DFT-HSE06 run on 4H-silicon carbide (P63mc), Ta on the Si site (Ta_Si), minimum-energy configuration at every charge state (remark: not checked against measurements) finished: V_rel (q = +1, EF = VBM) = 7.2 Å3, relaxation volume in charge state +1 with the Fermi level at the conduction band minimum = 7.6 Å3, ∂E^f/∂ε_biax, (001) plane, tensile ε > 0, q = +1, EF = VBM = -267 meV/%, linear coefficient of E_f(ε) for uniaxial stress in the [100] direction, ε > 0 in tension, charge state +1, εF at the VBM = -106 meV/%